bare (111) face of copper, inhibitor layer of benzoic acid (bound by PhCOOH → C7H5O2* + ½ H2), 1.48 nm² supercell, coverage of 0.7 molecules/nm² by r2SCAN+rVV10 => average O-Cu bond length to the surface 1.95 Å, average Bader partial charge of the largest surface-bound fragment of a molecule -0.66 e, Δμ per cell vs. the uninhibited surface (positive for positive end outward) 0.37 e Å